{"formula": "amorphous SiO₂ bearing 4.1 OH groups per square nanometer", "case": "N atom (in a molecule with no bond to the surface; bonded to H, C and Si; accepting an H bond from O) of intact adsorbed SiH2(NHtBu)2, coverage = 0.69/nm2", "xc": "r2SCAN ΔSCF on r2SCAN+rVV10 geometries", "remark": "not checked against measurements; one small patch, and a learned potential made the glass; the surface is metastable, as it has a lower form", "core-level N 1s binding-energy shift (relative to N bonded to H, C and Si in gaseous SiH2(NHtBu)2) [eV]": 0.38, "initial-state part of the N 1s shift (relative to N bonded to H, C and Si in gaseous SiH2(NHtBu)2) [eV]": 1.15, "final-state (screening) part of the N 1s shift (relative to N bonded to H, C and Si in gaseous SiH2(NHtBu)2) [eV]": -0.77}
{"formula": "NH₂/NH-terminated β-Si₃N₄(0001) with 6.0 NH₂ nm⁻² and 6.0 NH nm⁻²", "case": "N atom (in H7HfIN3Si; bonded to H, Si and Hf) of the adsorbed product of the step Hf-N-H* + SiH2I2 → Hf-N-SiH2I* + HI (earlier: HfCl4 binds at N-H and loses Cl as HCl, then NH3 replaces the grafted group's Cl with NH2, releasing HCl (three times)), coverage = 0.67/nm2", "xc": "r2SCAN ΔSCF on r2SCAN+rVV10 geometries", "remark": "not checked against measurements; the product may have lower forms", "N 1s XPS peak shift in binding energy, referenced to N with 3 bonded H neighbours in NH₃ vapour [eV]": -4.65, "initial-state contribution to the N 1s core-level shift relative to N bonded to 3 H in gas-phase NH₃ [eV]": -1.52, "final-state contribution to the N 1s core-level shift relative to N bonded to 3 H in gas-phase NH₃ [eV]": -3.13}